{"compound": "RbCuMnSe2", "space_group": "I-4m2", "method": "r²SCAN", "theoretical density [g cm⁻³]": 5.00, "formation energy with respect to competing phases [meV per atom]": -17, "cohesion energy [eV atom⁻¹]": 3.55}